formula & space group & system & theory & remark & result \\
\hline
ZnEt2 adsorbed on a free monolayer of MoS2, with one top S in 16 missing & - & coverage 0.72 per nm², intact & HSE06-D3//r2SCAN+rVV10 & not checked against measurements & electronic adsorption energy ΔE$_{ads}$, exothermic negative -0.85 eV \\
Sn on Se's site in free-standing monolayer InSe & - & - & r2SCAN+rVV10 with spin–orbit coupling & such values missed their lab check & double donor level (2+/+) above E$_v$ -0.61 eV; double donor level (2+/+) below E$_c$ 2.66 eV; CTL (+2/+1) w.r.t. vacuum -6.85 eV; donor level (+/0) above E$_v$ 0.18 eV; donor level (+/0) below E$_c$ 1.87 eV; CTL (+1/0) w.r.t. vacuum -6.06 eV \\
AlF$_3$ in its bulk form & R-3c & etch reaction AlF3(s) + pyridine(g) → AlF3(py)(g) (py = pyridine) & HSE06-D3(BJ)//r2SCAN+rVV10 & only r2SCAN+rVV10 has a lab check's verdict & ΔE$_{overall}$ per atom removed 1.20 eV \\
rhombohedral lanthanum aluminate & - & Mg substituting for Al, ground-state configuration in each charge state & DD-r2SCAN & rough, as the host's stress is far from linear; the supercell may bias an open shell's anisotropy; not checked against measurements & lowest principal value of the force dipole tensor at defect charge q = 0 (positive when it dilates the crystal) 3.0 eV; intermediate eigenvalue of the elastic dipole tensor in charge state 0 (positive for lattice expansion) 12.9 eV; highest principal component of the elastic dipole tensor, P$_{max}$ (charge state 0, positive for expansion of the host) 13.8 eV \\
Si0.5Ge0.5(100)-(2×1), with one F on each dimer atom & - & etch step (*Si)2SiF2 + HF(g) → (*Si)SiF3 + *SiH (HF breaking the Si-Si back bond; once the site has reacted with 1 F2), at the Si that starts bonded to F at 1.59, F at 1.59, Si at 2.33 and Si at 2.34 Å, whose 2.34 Å bond breaks, 1.22 nm² cell & HSE06-D3(BJ)//r2SCAN+rVV10 & its k-points omit Γ, so the gap may be too wide; one random arrangement of the alloy & computed electronic band gap of the thin slab prior to the step, with surface states included 1.91 eV; HOMO level of the slab before the etch step (E$_{vac}$ = 0) -7.36 eV; position of the slab's lowest empty level prior to reaction, with the vacuum level set to zero -5.45 eV; computed transition-state bandgap of the thin slab with surface states 1.73 eV; computed thin-slab band gap including surface states with the products adsorbed 2.01 eV \\
a-Ta$_2$O$_5$ (4.7 OH/nm²) & - & reaction O-H* + Ru(C6H6)(chd) → O-Ru(chd)(C6H6·H)* (Ru(C6H6)(chd) = (benzene)(1,3-cyclohexadiene)ruthenium), 1.27 nm² supercell & r2SCAN+rVV10 & this method missed its lab check on barriers; a lower path may exist; one patch of a glass that a learned potential made; the slab has a lower form & activation barrier from the adsorbed state 1.55 eV; ΔE$_{TS}$ (vs. separated reactants) 0.31 eV \\
self-trapped holes (peroxide, charge state +2) in amorphous In-Ga-O (In:Ga = 1:5) & - & in a few-Å radius around an O site at the VB edge, original nearest neighbors Ga 1.82 Å, Ga 2.07 Å, In 2.08 Å & HSE06 (relaxed in HSE06) & a learned potential made the glass; not checked against measurements, and a related check on crystals missed; one site in one model & transition level (2+/0) below E$_c$ 2.36 eV; transition level (2+/0) above E$_v$ 0.87 eV \\
GaN(10-10) with each topmost Ga capped by one OH and each topmost N by one H & - & etch step *NH + HCl(g) → Cl (on 1 Ga) + *NH-H (HCl splitting its H-Cl bond), 0.99 nm² surface cell & r2SCAN+rVV10 & - & dipole moment change Δμ$_z$ per cell (z pointing out of the surface, after minus before the step, any volatile product removed) -0.18 e Å \\
atomic carbon overlayer on the iridium (111) surface & - & surface cell area 1.03 nm² & r2SCAN+rVV10//rev-vdW-DF2 & - & ΔE$_f$ per adsorbate at 1.0 nm^-2 vs. CH$_4$(g) and H$_2$(g), mean 1.40 eV; ΔE$_f$ per adsorbate at 3.9 nm^-2 vs. CH$_4$(g) and H$_2$(g), mean 1.58 eV; ΔE$_f$ per adsorbate at 5.8 nm^-2 vs. CH$_4$(g) and H$_2$(g), mean 1.82 eV; ΔE$_f$ per adsorbate at 6.8 nm^-2 vs. CH$_4$(g) and H$_2$(g), mean 1.94 eV; ΔE$_f$ per adsorbate at 7.8 nm^-2 vs. CH$_4$(g) and H$_2$(g), mean 2.09 eV; ΔE$_f$ per adsorbate at 9.7 nm^-2 vs. CH$_4$(g) and H$_2$(g), mean 2.37 eV \\
addition reaction MoO$_2$Br$_2$ + NH$_3$ → Mo(NH$_2$O)(OH)Br$_2$ in the gas phase & - & - & ωB97M-V//ωB97X-D3(BJ) & not checked against measurements & ΔH of reaction at 298 K 157.8 kJ/mol; reaction Gibbs energy Δ$_r$G at 100 °C and 1 bar 206.4 kJ/mol; reaction Gibbs energy Δ$_r$G at 200 °C and 1 bar 219.8 kJ/mol; reaction Gibbs energy Δ$_r$G at 300 °C and 1 bar 233.1 kJ/mol; reaction Gibbs energy Δ$_r$G at 400 °C and 1 bar 246.3 kJ/mol \\
V_O in a monoclinic-HfO$_2$(010) stack between W(110) electrodes & - & 4.2 angstrom from the electrode's outer atomic plane at interface no. 1, inside monoclinic HfO$_2$, bonding partners 3 Hf, 9.4×10¹³ per square centimetre & DFT-r2SCAN & one site in one model; only its sign was checked against measurements & electron barrier shift (positive for an increase in effective work function) -0.06 eV \\
Ta(CH3O)4N adsorbed on N-terminated ε-TaN(10-11) & - & - & r2SCAN+rVV10//rev-vdW-DF2 & the same calculation in rev-vdW-DF2 missed its lab check & formation energy relative to Ta(s), CH$_4$(g), H$_2$O(g), NH$_3$(g) and H$_2$(g) -3.52 eV \\